Q: What does PBEsol give for the band of the antisymmetric C-H stretch of CH3 bonded to O (6 modes per cell) at the reacting site after the step O-H* + Si(nPr)(OMe)3 → O-Si(OMe)3* + C3H8 on hydroxylated α-cristobalite SiO2(101) (single silanols, 4.9 OH/nm²) (A_cell = 1.6 nm²) (remark: not checked against measurements; the product may have lower forms; rough, from few k-points)?
A: The IR band intensity per simulation cell (sum over both field directions parallel to the surface) is 37 km/mol.